First-principles data

SrRu2GeAs in I4mm, #107 / LDA / volume: 18.3 Å³ per atom